{"formula": "SrAg2AlSe4", "sg": "I222", "xc": "r2SCAN+rVV10", "E_form [eV/atom]": -0.96}
{"formula": "YTiAu4", "sg": "P4/mmm", "xc": "DFT-r2SCAN", "maximum spin moment within an atomic sphere [μB]": 0.62}
{"formula": "La6Bi2TeSe3", "sg": "C2/m", "xc": "r2SCAN+rVV10", "Fermi-level DOS projected onto Se 4p orbitals (per eV per Se atom)": 0.044}
{"formula": "RuPt4", "sg": "R-3m", "xc": "DFT-r2SCAN", "average Ru Bader charge [e]": 0.33, "average Pt Bader charge [e]": -0.08}
{"formula": "Ti2Ir2PdCuAl2", "sg": "P-4m2", "xc": "DFT-r2SCAN", "average Ti Bader charge [e]": 1.53, "average Ir Bader charge [e]": -2.61, "average Pd Bader charge [e]": -1.09, "average Cu Bader charge [e]": -0.53, "average Al Bader charge [e]": 1.89}
{"formula": "Sc4SnGeC", "sg": "Cmcm", "xc": "DFT-r2SCAN", "imaginary dielectric function ε2 (interband only) at 3 eV": 12, "imaginary dielectric function ε2 (interband only) at 5 eV": 9.1}
{"formula": "rubidium astatide (RbAt)", "sg": "Fm-3m", "xc": "r2SCAN+rVV10 shifted to the HSE06 gap", "direct absorption onset at α = 10 μm⁻¹ [eV]": 4.81, "coefficient of direct absorption for 589 nm light [per μm]": 0.00, "theoretical maximum power conversion efficiency of a 0.5 μm thick solar cell from direct absorption [%]": 0.0}
{"formula": "Sr2InSbSe5", "sg": "Cmc21", "xc": "r2SCAN+rVV10", "effective mass of electrons [m₀]": 0.26}
{"formula": "RbLiMnSe2", "sg": "I-4m2", "xc": "r2SCAN + spin-orbit coupling", "MAE per unit volume [MJ/m³]": 0.14, "MAE [meV per magnetic atom]": 0.11}
{"formula": "YBiO2F2", "sg": "P-4m2", "xc": "DFT-r2SCAN", "electron mass m* in the basal (ab) plane [m₀]": 0.42, "me* along c [m₀]": 0.53}
{"formula": "NbPt2Be", "sg": "P4/mmm", "xc": "DFT-r2SCAN", "nearest-neighbour bond length d(Pt–Be) [Å]": 2.45, "shortest Nb–Nb distance [Å]": 2.79}
{"formula": "iron disilicide (FeSi2)", "sg": "C2/m", "xc": "DFT-r2SCAN", "shortest Si–Si distance [Å]": 2.27, "nearest-neighbour bond length d(Fe–Si) [Å]": 2.28}
{"formula": "Ag2OF", "sg": "Imma", "xc": "DFT-r2SCAN", "DOS at EF [per eV per atom]": 0.069}
{"formula": "Sc3I7Br", "sg": "P3m1", "xc": "DFT-HSE06", "largest absolute integrated magnetization in any Sc atomic sphere [μB]": 0.22}
{"formula": "Hf3Au4Al2", "sg": "C2/m", "xc": "DFT-r2SCAN", "R at λ = 450 nm [%]": 51, "R at λ = 550 nm [%]": 55, "R at λ = 633 nm [%]": 57, "R at λ = 650 nm [%]": 56}
{"formula": "CsKLiBr3", "sg": "Cmcm", "xc": "r2SCAN+rVV10", "E_form [eV/atom]": -1.90}
{"formula": "CaPd2F6", "sg": "C2/c", "xc": "DFT-r2SCAN", "calcium electric field gradient (Vzz) [×10²¹ V/m²]": 3.22, "ηQ(Ca)": 0.43, "absolute value of eQV_zz/h at the calcium nucleus [MHz]": 3.18, "highest-frequency Ca NQR line [MHz]": 0.668}
{"formula": "Gd2YTe4", "sg": "P2/m", "xc": "r2SCAN+rVV10", "nearest-neighbour bond length d(Y–Te) [Å]": 3.03, "nearest-neighbour bond length d(Gd–Te) [Å]": 3.05}
{"formula": "La2Ag3Sn2", "sg": "C2/m", "xc": "DFT-r2SCAN", "N(EF) with SOC [per eV per atom]": 0.55}
{"formula": "Zr2Cr3Fe", "sg": "C2/m", "xc": "DFT-r2SCAN", "average atomic basin volume of zirconium from Bader analysis [Å^3]": 15.7, "average atomic basin volume of chromium from Bader analysis [Å^3]": 16.1, "average atomic basin volume of iron from Bader analysis [Å^3]": 17.7}
{"formula": "Ca3Al3N5", "sg": "P-1", "xc": "DFT-r2SCAN", "average atomic basin volume of calcium from Bader analysis [Å^3]": 12.7, "average atomic basin volume of aluminum from Bader analysis [Å^3]": 3.8, "average atomic basin volume of nitrogen from Bader analysis [Å^3]": 19.1}
{"formula": "SrZn2Bi2", "sg": "Fmmm", "xc": "r2SCAN+rVV10", "strontium electric field gradient (Vzz) [×10²¹ V/m²]": -0.55, "ηQ(Sr)": 0.65, "absolute value of eQV_zz/h at the strontium nucleus [MHz]": 4.05, "highest-frequency Sr NQR line [MHz]": 0.651, "zinc electric field gradient (Vzz) [×10²¹ V/m²]": -5.72, "ηQ(Zn)": 0.00}
{"formula": "Ca4SbPO", "sg": "I4mm", "xc": "DFT-r2SCAN", "pressure coefficient of the band gap dE_g/dP [meV/GPa]": -27.6, "calculated volume deformation potential of the band gap aV [eV]": 1.53, "calculated direct-gap volume deformation potential aV [eV]": 1.25, "bulk modulus [GPa]": 55.4}
{"formula": "MoZn3", "sg": "Pm-3m", "xc": "DFT-r2SCAN", "E_form [eV/atom]": -0.08}